DFT-r2SCAN run on Ni2P2U (space group I4/mmm), +2.25% strain along the [110] axis, no transverse cell relaxation finished: net magnetic moment = 0.5 μB/atom
r2SCAN+rVV10 run on BrCrI2 (space group Amm2) (remark: not the ground state) finished: net magnetic moment = 0.8 μB/atom